Within GGA-PBE, YIn2Ga9N12 (P1, No. 1) is found to have an average bond length from Y to its 4 closest atoms of 2.203 Å. The (100) surface plane of GaAl2As3 (Imm2, No. 44) (10.2 Å thick film) was studied in GGA-PBE, where its surface energy σ equals 0.67 J/m2. Within r²SCAN, the (010) surface plane of BeCd4Se2Te3 (Cm, No. 8) (6.5 Å thick film) is found to have a VBM depth below vacuum of 5.74 eV. The (110) surface plane of fcc nickel hydride (10.5 Å thick film) was studied in GGA-PBE, where its surface energy σ equals 1.57 J/m2.